Relaxed structures from a DFT study of these cases:
- a 2-atom Mo cluster on bare α-MoO3(010)
- a single Mo adatom on bare α-MoO3(010)
- a 3-atom Mo cluster on bare α-MoO3(010)
- a 4-atom Mo cluster on bare α-MoO3(010)
- a 5-atom Mo cluster on bare α-MoO3(010)
- a 6-atom Mo cluster on bare α-MoO3(010)

They can include metastable forms and reference structures, such as a clean host or a free molecule. Learned potentials proposed many of the starting structures, and made any amorphous part.

A slab (Mo23O54, net moment 2 μB), relaxed in r2SCAN+rVV10 with the first 27 atoms held:
77
Lattice="11.0355 0 0 0 11.7096 0 0 0 24.7" pbc="T T F"
O 2.754 3.767 2
O 6.432 3.767 2
O 10.111 3.767 2
O 2.754 7.671 2
O 6.432 7.671 2
O 10.111 7.671 2
O 2.754 11.574 2
O 6.432 11.574 2
O 10.111 11.574 2
Mo 2.754 3.602 3.657
Mo 6.432 3.602 3.657
Mo 10.111 3.602 3.657
Mo 2.754 7.505 3.657
Mo 6.432 7.505 3.657
Mo 10.111 7.505 3.657
Mo 2.754 11.408 3.657
Mo 6.432 11.408 3.657
Mo 10.111 11.408 3.657
O 2.754 1.868 3.876
O 6.432 1.868 3.876
O 10.111 1.868 3.876
O 2.754 5.771 3.876
O 6.432 5.771 3.876
O 10.111 5.771 3.876
O 2.754 9.674 3.876
O 6.432 9.674 3.876
O 10.111 9.674 3.876
O 0.908 7.77 4.209
O 0.911 11.637 4.232
O 0.894 3.835 4.27
O 4.608 3.818 4.285
O 8.27 3.837 4.29
O 4.585 7.782 4.286
O 8.296 7.766 4.304
O 4.586 11.665 4.278
O 8.278 11.669 4.276
O 6.436 7.515 5.84
O 6.425 0.132 5.946
O 2.762 3.8 5.938
O 2.68 7.888 5.987
O 10.231 7.672 6.116
O 2.746 11.622 6.088
O 10.106 11.664 6.095
O 10.106 4.004 6.221
O 6.377 3.765 6.261
O 4.755 9.791 6.319
O 8.153 9.813 6.323
O 0.887 1.917 6.438
O 1.132 5.888 6.431
Mo 4.569 7.833 6.401
Mo 8.32 7.813 6.43
Mo 4.596 0.057 6.515
Mo 8.263 0.12 6.505
O 8.357 1.921 6.513
O 4.483 1.837 6.628
Mo 0.945 3.848 6.569
O 4.679 5.827 6.646
Mo 0.947 7.963 6.643
O 0.848 9.736 6.613
Mo 0.916 0.108 6.665
Mo 4.51 3.741 6.652
Mo 8.261 3.876 6.746
O 8.065 5.8 6.679
Mo 6.476 6.781 7.666
Mo 5.236 9.415 8.219
Mo 7.552 9.444 8.18
O 0.96 0.043 8.334
Mo 1.623 5.601 8.292
O 4.754 11.376 8.288
O 8.062 11.455 8.254
O 0.994 3.725 8.424
O 8.27 3.757 8.414
Mo 3.887 5.462 8.446
O 1.085 7.63 8.403
O 4.256 3.556 8.516
O 8.076 7.602 8.614
O 4.758 7.468 8.69

A slab (Mo23O54), relaxed in PBEsol with the first 27 atoms held:
77
Lattice="11.0355 0 0 0 11.7096 0 0 0 24.7" pbc="T T F"
O 2.754 3.767 2
O 6.432 3.767 2
O 10.111 3.767 2
O 2.754 7.671 2
O 6.432 7.671 2
O 10.111 7.671 2
O 2.754 11.574 2
O 6.432 11.574 2
O 10.111 11.574 2
Mo 2.754 3.602 3.657
Mo 6.432 3.602 3.657
Mo 10.111 3.602 3.657
Mo 2.754 7.505 3.657
Mo 6.432 7.505 3.657
Mo 10.111 7.505 3.657
Mo 2.754 11.408 3.657
Mo 6.432 11.408 3.657
Mo 10.111 11.408 3.657
O 2.754 1.868 3.876
O 6.432 1.868 3.876
O 10.111 1.868 3.876
O 2.754 5.771 3.876
O 6.432 5.771 3.876
O 10.111 5.771 3.876
O 2.754 9.674 3.876
O 6.432 9.674 3.876
O 10.111 9.674 3.876
O 0.897 7.755 4.232
O 0.909 11.622 4.231
O 0.893 3.818 4.284
O 4.609 3.8 4.292
O 8.27 3.821 4.296
O 8.301 7.746 4.33
O 4.59 7.76 4.294
O 4.589 11.647 4.286
O 8.275 11.65 4.29
O 6.437 7.609 5.836
O 6.425 0.091 5.949
O 2.769 3.796 5.937
O 2.697 7.845 5.993
O 2.742 11.624 6.079
O 10.114 11.657 6.094
O 10.103 3.986 6.241
O 6.375 3.724 6.256
O 10.218 7.614 6.257
O 4.697 9.754 6.314
O 8.211 9.76 6.316
O 1.142 5.876 6.424
Mo 4.571 7.8 6.388
Mo 8.319 7.764 6.427
Mo 4.598 0.014 6.501
Mo 8.262 0.062 6.49
O 0.887 1.915 6.463
O 8.343 1.884 6.532
Mo 0.915 0.103 6.65
O 4.48 1.81 6.642
Mo 4.514 3.698 6.636
Mo 0.945 3.836 6.56
O 4.731 5.799 6.625
O 0.861 9.702 6.624
Mo 8.265 3.813 6.735
O 7.998 5.771 6.653
Mo 0.964 7.933 6.672
Mo 6.464 6.766 7.638
Mo 5.228 9.369 8.192
Mo 7.572 9.388 8.154
O 8.051 11.374 8.247
O 0.966 0.006 8.323
Mo 1.654 5.62 8.275
O 4.771 11.309 8.283
O 8.299 3.747 8.411
O 1.041 3.753 8.42
Mo 3.926 5.45 8.418
O 1.141 7.617 8.446
O 4.25 3.555 8.511
O 8.054 7.546 8.604
O 4.782 7.442 8.679

A slab (Mo23O54), relaxed in rev-vdW-DF2 with the first 27 atoms held:
77
Lattice="11.0355 0 0 0 11.7096 0 0 0 24.7" pbc="T T F"
O 2.754 3.767 2
O 6.432 3.767 2
O 10.111 3.767 2
O 2.754 7.671 2
O 6.432 7.671 2
O 10.111 7.671 2
O 2.754 11.574 2
O 6.432 11.574 2
O 10.111 11.574 2
Mo 2.754 3.602 3.657
Mo 6.432 3.602 3.657
Mo 10.111 3.602 3.657
Mo 2.754 7.505 3.657
Mo 6.432 7.505 3.657
Mo 10.111 7.505 3.657
Mo 2.754 11.408 3.657
Mo 6.432 11.408 3.657
Mo 10.111 11.408 3.657
O 2.754 1.868 3.876
O 6.432 1.868 3.876
O 10.111 1.868 3.876
O 2.754 5.771 3.876
O 6.432 5.771 3.876
O 10.111 5.771 3.876
O 2.754 9.674 3.876
O 6.432 9.674 3.876
O 10.111 9.674 3.876
O 0.906 7.759 4.226
O 0.911 11.634 4.236
O 0.893 3.83 4.297
O 4.61 3.814 4.303
O 8.268 3.831 4.305
O 4.588 7.768 4.32
O 8.295 7.754 4.34
O 4.588 11.656 4.297
O 8.276 11.66 4.298
O 6.439 7.604 5.866
O 6.425 0.1 5.976
O 2.77 3.808 5.967
O 2.686 7.867 6.05
O 2.737 11.599 6.113
O 10.115 11.662 6.121
O 10.221 7.608 6.221
O 6.368 3.722 6.321
O 10.101 4.001 6.268
Mo 4.57 7.801 6.431
O 4.71 9.758 6.356
O 8.213 9.772 6.359
Mo 4.597 0.011 6.549
Mo 8.264 0.071 6.54
O 0.889 1.913 6.479
O 1.143 5.883 6.492
Mo 8.318 7.774 6.46
O 8.353 1.899 6.575
Mo 0.941 3.835 6.61
Mo 0.915 0.098 6.711
O 4.46 1.809 6.679
Mo 4.503 3.703 6.699
O 4.697 5.8 6.694
O 8.002 5.771 6.68
Mo 0.952 7.935 6.734
O 0.83 9.712 6.675
Mo 8.27 3.825 6.802
Mo 6.468 6.761 7.697
Mo 7.581 9.392 8.222
Mo 5.234 9.368 8.261
O 4.774 11.329 8.34
O 8.056 11.404 8.305
O 0.965 0.036 8.394
Mo 1.625 5.606 8.365
O 1.011 3.721 8.476
O 8.317 3.765 8.486
Mo 3.903 5.443 8.51
O 1.091 7.632 8.515
O 4.234 3.531 8.58
O 8.073 7.535 8.66
O 4.795 7.436 8.775

A slab (Mo24O54), relaxed in r2SCAN+rVV10 with the first 27 atoms held:
78
Lattice="11.0355 0 0 0 11.7096 0 0 0 24.7" pbc="T T F"
O 2.754 3.767 2
O 6.432 3.767 2
O 10.111 3.767 2
O 2.754 7.671 2
O 6.432 7.671 2
O 10.111 7.671 2
O 2.754 11.574 2
O 6.432 11.574 2
O 10.111 11.574 2
Mo 2.754 3.602 3.657
Mo 6.432 3.602 3.657
Mo 10.111 3.602 3.657
Mo 2.754 7.505 3.657
Mo 6.432 7.505 3.657
Mo 10.111 7.505 3.657
Mo 2.754 11.408 3.657
Mo 6.432 11.408 3.657
Mo 10.111 11.408 3.657
O 2.754 1.868 3.876
O 6.432 1.868 3.876
O 10.111 1.868 3.876
O 2.754 5.771 3.876
O 6.432 5.771 3.876
O 10.111 5.771 3.876
O 2.754 9.674 3.876
O 6.432 9.674 3.876
O 10.111 9.674 3.876
O 0.894 3.845 4.248
O 0.904 7.758 4.224
O 4.578 3.823 4.271
O 8.297 3.853 4.298
O 4.598 7.773 4.289
O 8.292 7.762 4.345
O 0.914 11.634 4.254
O 4.582 11.655 4.297
O 8.282 11.675 4.266
O 6.415 3.921 5.827
O 6.438 0.112 5.925
O 6.425 7.273 5.926
O 2.688 3.712 5.985
O 2.714 7.97 6.029
O 2.767 11.675 6.131
O 10.083 11.686 6.108
O 10.147 3.985 6.209
O 10.211 7.747 6.207
O 4.185 5.832 6.329
O 4.829 9.73 6.344
O 8.103 9.769 6.325
Mo 4.609 7.775 6.403
Mo 4.611 0.104 6.5
Mo 8.255 0.143 6.488
O 0.851 1.918 6.52
O 8.261 1.968 6.531
Mo 4.606 3.822 6.518
O 1.097 5.917 6.482
Mo 8.32 7.809 6.456
O 4.61 1.905 6.591
Mo 0.937 3.854 6.627
Mo 8.169 3.888 6.608
O 0.862 9.746 6.596
Mo 0.909 0.096 6.686
Mo 0.972 7.969 6.697
O 8.245 5.845 6.773
Mo 6.573 6.69 7.831
Mo 5.259 9.422 8.24
Mo 7.563 9.478 8.216
O 8.079 11.464 8.25
Mo 3.882 5.623 8.271
O 4.795 11.395 8.259
Mo 1.615 5.617 8.356
O 0.954 11.705 8.353
O 8.152 3.689 8.538
O 0.986 3.766 8.504
Mo 6.375 4.235 8.53
O 1.125 7.689 8.453
O 4.46 3.713 8.633
O 4.645 7.529 8.661
O 8.083 7.66 8.719

A slab (Mo24O54, net moment 2 μB), relaxed in r2SCAN+rVV10 with the first 27 atoms held:
78
Lattice="11.0355 0 0 0 11.7096 0 0 0 24.7" pbc="T T F"
O 2.754 3.767 2
O 6.432 3.767 2
O 10.111 3.767 2
O 2.754 7.671 2
O 6.432 7.671 2
O 10.111 7.671 2
O 2.754 11.574 2
O 6.432 11.574 2
O 10.111 11.574 2
Mo 2.754 3.602 3.657
Mo 6.432 3.602 3.657
Mo 10.111 3.602 3.657
Mo 2.754 7.505 3.657
Mo 6.432 7.505 3.657
Mo 10.111 7.505 3.657
Mo 2.754 11.408 3.657
Mo 6.432 11.408 3.657
Mo 10.111 11.408 3.657
O 2.754 1.868 3.876
O 6.432 1.868 3.876
O 10.111 1.868 3.876
O 2.754 5.771 3.876
O 6.432 5.771 3.876
O 10.111 5.771 3.876
O 2.754 9.674 3.876
O 6.432 9.674 3.876
O 10.111 9.674 3.876
O 8.271 7.749 4.137
O 8.268 11.648 4.111
O 8.292 3.843 4.241
O 0.908 3.835 4.288
O 4.601 3.801 4.272
O 0.935 7.801 4.323
O 0.937 11.699 4.32
O 4.566 7.714 4.352
O 4.568 11.635 4.352
O 9.989 0.079 5.943
O 2.779 3.733 5.94
O 6.532 0.057 6.026
O 10.026 7.617 6.035
O 6.437 3.859 6.073
O 6.511 7.595 6.082
O 2.757 8.373 6.185
O 2.715 11.268 6.191
O 10.184 3.999 6.252
O 4.397 5.745 6.328
Mo 0.833 0.194 6.417
O 8.257 5.865 6.437
O 1.23 5.954 6.365
Mo 4.635 7.686 6.441
O 5.042 9.647 6.416
O 8.277 9.722 6.426
O 0.482 9.836 6.38
O 0.943 1.941 6.544
O 4.58 1.854 6.542
O 8.308 2.03 6.539
Mo 4.61 3.657 6.486
Mo 0.839 7.874 6.453
Mo 4.648 11.654 6.539
Mo 1.016 3.929 6.579
Mo 8.266 0.25 6.673
Mo 8.295 4.096 6.679
Mo 8.272 7.959 6.674
Mo 4.037 5.946 8.238
Mo 2.774 8.472 8.156
Mo 2.613 11.216 8.181
O 4.492 3.991 8.263
O 8.2 4.021 8.348
Mo 1.656 5.743 8.269
Mo 0.509 9.528 8.286
Mo 4.847 9.861 8.312
O 8.263 11.688 8.338
O 8.31 7.873 8.362
O 0.582 11.547 8.399
O 1.284 3.845 8.47
O 4.522 0.047 8.673
O 0.721 7.509 8.676
O 4.747 7.76 8.779

A slab (Mo24O54, net moment 0.3 μB), relaxed in PBEsol with the first 27 atoms held:
78
Lattice="11.0355 0 0 0 11.7096 0 0 0 24.7" pbc="T T F"
O 2.754 3.767 2
O 6.432 3.767 2
O 10.111 3.767 2
O 2.754 7.671 2
O 6.432 7.671 2
O 10.111 7.671 2
O 2.754 11.574 2
O 6.432 11.574 2
O 10.111 11.574 2
Mo 2.754 3.602 3.657
Mo 6.432 3.602 3.657
Mo 10.111 3.602 3.657
Mo 2.754 7.505 3.657
Mo 6.432 7.505 3.657
Mo 10.111 7.505 3.657
Mo 2.754 11.408 3.657
Mo 6.432 11.408 3.657
Mo 10.111 11.408 3.657
O 2.754 1.868 3.876
O 6.432 1.868 3.876
O 10.111 1.868 3.876
O 2.754 5.771 3.876
O 6.432 5.771 3.876
O 10.111 5.771 3.876
O 2.754 9.674 3.876
O 6.432 9.674 3.876
O 10.111 9.674 3.876
O 0.901 7.746 4.197
O 0.919 11.623 4.238
O 0.893 3.83 4.255
O 4.583 3.808 4.272
O 8.296 3.843 4.307
O 4.608 7.764 4.293
O 4.584 11.652 4.306
O 8.276 11.671 4.267
O 8.283 7.749 4.362
O 6.426 3.933 5.819
O 6.438 0.101 5.921
O 2.69 3.707 5.983
O 6.418 7.247 5.956
O 2.705 7.968 5.987
O 10.095 11.684 6.102
O 10.135 3.993 6.238
O 10.216 7.747 6.244
O 2.767 11.676 6.155
O 4.171 5.805 6.273
O 8.13 9.761 6.308
Mo 4.589 7.755 6.388
Mo 8.336 7.789 6.443
O 4.817 9.713 6.351
Mo 4.615 0.092 6.499
Mo 8.257 0.11 6.475
O 0.849 1.924 6.545
O 8.255 1.946 6.521
Mo 4.615 3.816 6.49
O 1.098 5.903 6.468
O 4.619 1.904 6.588
Mo 0.939 3.841 6.625
Mo 8.177 3.853 6.605
O 0.879 9.744 6.633
Mo 0.908 0.076 6.698
Mo 0.986 7.95 6.715
O 8.217 5.843 6.834
Mo 6.582 6.74 7.855
Mo 3.93 5.697 8.214
Mo 5.279 9.43 8.231
Mo 7.591 9.483 8.192
O 8.108 11.449 8.246
Mo 1.65 5.669 8.332
O 4.816 11.384 8.265
O 0.94 0 8.37
O 8.12 3.664 8.526
O 1.022 3.824 8.5
Mo 6.363 4.269 8.486
O 1.138 7.681 8.49
O 4.463 3.764 8.584
O 4.66 7.573 8.687
O 8.091 7.694 8.749

A slab (Mo24O54, net moment 0.2 μB), relaxed in rev-vdW-DF2 with the first 27 atoms held:
78
Lattice="11.0355 0 0 0 11.7096 0 0 0 24.7" pbc="T T F"
O 2.754 3.767 2
O 6.432 3.767 2
O 10.111 3.767 2
O 2.754 7.671 2
O 6.432 7.671 2
O 10.111 7.671 2
O 2.754 11.574 2
O 6.432 11.574 2
O 10.111 11.574 2
Mo 2.754 3.602 3.657
Mo 6.432 3.602 3.657
Mo 10.111 3.602 3.657
Mo 2.754 7.505 3.657
Mo 6.432 7.505 3.657
Mo 10.111 7.505 3.657
Mo 2.754 11.408 3.657
Mo 6.432 11.408 3.657
Mo 10.111 11.408 3.657
O 2.754 1.868 3.876
O 6.432 1.868 3.876
O 10.111 1.868 3.876
O 2.754 5.771 3.876
O 6.432 5.771 3.876
O 10.111 5.771 3.876
O 2.754 9.674 3.876
O 6.432 9.674 3.876
O 10.111 9.674 3.876
O 0.9 7.747 4.194
O 0.895 3.842 4.261
O 4.583 3.819 4.29
O 8.294 3.852 4.311
O 4.608 7.767 4.321
O 0.914 11.631 4.264
O 4.586 11.657 4.307
O 8.28 11.674 4.286
O 8.279 7.756 4.388
O 6.434 0.099 5.946
O 6.427 3.946 5.851
O 2.686 3.7 6.015
O 6.414 7.207 6.003
O 2.699 7.977 6.037
O 10.139 3.99 6.246
O 2.769 11.66 6.164
O 10.092 11.662 6.156
O 4.137 5.804 6.337
O 10.223 7.76 6.273
Mo 4.588 7.75 6.438
O 4.834 9.711 6.396
O 8.104 9.757 6.356
Mo 4.616 0.089 6.541
Mo 8.256 0.108 6.522
O 8.259 1.949 6.546
Mo 4.615 3.819 6.534
O 1.095 5.907 6.543
Mo 8.337 7.786 6.486
O 0.842 1.918 6.556
O 4.616 1.904 6.619
Mo 8.181 3.859 6.648
Mo 0.915 0.068 6.749
Mo 0.936 3.833 6.673
O 0.879 9.748 6.692
Mo 0.986 7.947 6.8
O 8.252 5.839 6.879
Mo 6.585 6.71 7.917
Mo 3.901 5.675 8.295
Mo 5.269 9.429 8.302
Mo 7.585 9.48 8.267
O 4.799 11.399 8.32
O 8.091 11.466 8.304
O 0.974 0.029 8.43
Mo 1.62 5.646 8.43
O 8.149 3.65 8.577
O 4.454 3.736 8.645
O 1.004 3.776 8.555
Mo 6.373 4.24 8.564
O 1.129 7.696 8.582
O 4.658 7.553 8.762
O 8.081 7.68 8.835
